First-principles data

[PBEsol] SrGaN (P4/nmm), -3% uniaxial strain along [100]: lowest zone-centre optic mode frequency (negative when imaginary) = 65.41 cm-1
[PET-OMat-S (machine-learned potential)] CsPbCO₃F (P-6m2), +1.5% equibiaxial strain in (0001), other strain components zero: lowest zone-centre optic mode frequency (negative when imaginary) = -64.70 cm-1
[PBEsol] Ir₂CuPt (Fm-3m): lowest zone-centre optic mode frequency (negative when imaginary) = 70.05 cm-1
[MACE-MPA-0 (machine-learned potential)] Mg₂Hg₂STe₃ (Pmm2): lowest zone-centre optic mode frequency (negative when imaginary) = 17.73 cm-1